Simulation summary

PBE+D3(BJ) run on β-silicon nitride, neutral interstitial lithium, 28-atom simulation cell (remark: doubtful) finished: net spin magnetisation per cell = 0.000 μB, highest spin moment of any atom = 0.000 μB
PBE+D3 run on ordered In₀.₅Ga₀.₅P [P3m1, no. 156], neutral phosphorus vacancy defect (site 6 of 6), 36-atom simulation cell (remark: doubtful) finished: net spin magnetisation per cell = 0.334 μB, highest spin moment of any atom = 0.024 μB
PBEsol run on Al₅GaP₆ [P3m1, no. 156], neutral aluminum vacancy defect (site 3 of 5), 36-atom simulation cell (remark: doubtful: the moment doesn't fit the electron count, so bands are partly filled on this k-mesh) finished: net spin magnetisation per cell = 0.847 μB, highest spin moment of any atom = 0.206 μB
PBE run on WSnNa₂O₆ [R3̄, no. 148], niobium substitutional on tungsten, on 1 of 4 sublattice sites (remark: doubtful) finished: net spin magnetisation per cell = 0.336 μB, highest spin moment of any atom = 0.016 μB
rSCAN run on fluorite-type barium chloride, potassium substitutional on barium, doped with 12.5% potassium (remark: doubtful: the moment doesn't fit the electron count, so bands are partly filled on this k-mesh) finished: net spin magnetisation per cell = 0.783 μB, highest spin moment of any atom = 0.068 μB
r2SCAN run on Cd₃Mg₃SeTe₅ [P3m1, no. 156], neutral antisite cadmium on the tellurium sublattice (site 1 of 5), 36-atom simulation cell (remark: doubtful: the moment doesn't fit the electron count, so bands are partly filled on this k-mesh) finished: net spin magnetisation per cell = 1.334 μB, highest spin moment of any atom = 0.106 μB
r2SCAN+D3(BJ)-ATM run on Zr₂TiHfO₈ [Fmm2, no. 42], phosphorus substitutional on oxygen (4-fold site), on 1 of 16 sublattice sites finished: net spin magnetisation per cell = 1 μB, highest spin moment of any atom = 0.356 μB
LDA run on InSe, Si substituting for In in a sheet, 1 in 18 (remark: doubtful) finished: net spin magnetisation per cell = 0.252 μB, highest spin moment of any atom = 0.022 μB